First-principles data

[optB88-vdW on rev-vdW-DF2 geometries] bare Ni(111), ordered monolayer of the carboxylic acid C7HF5O2 (R-COOH → RCOO* + ½ H2, R = pentafluorophenyl), 3.21 molecules per nm², 2 per cell (remark: this kind of calculation missed its lab check; such changes were mostly too negative; noisy by about 0.05 eV): overlayer-induced change in work function ΔW = 0.13 eV
[optB88-vdW on rev-vdW-DF2 geometries] bare monoclinic ZrO2(001), ordered monolayer of the amine C6H7N (R-NH2 → RNH2*, R = phenyl), 2.48 molecules per nm², 2 per cell (remark: this kind of calculation missed its lab check; such changes were mostly too negative; the surface may rebuild to a lower form; includes a rearrangement of the surface): work function shift ΔΦ on coating (vacuum-level step, excluding band bending) = -1.30 eV